{"formula": "ordered Ga0.75Al0.25P0.5As0.5", "sg": "Pm", "case": "Si_P defect (next to 4 Ga), 1 in 8", "xc": "r2SCAN", "calculated widest gap in the density of states around E_F [eV]": 1.493, "calculated gap between the highest occupied and lowest unoccupied levels [eV]": 0.000}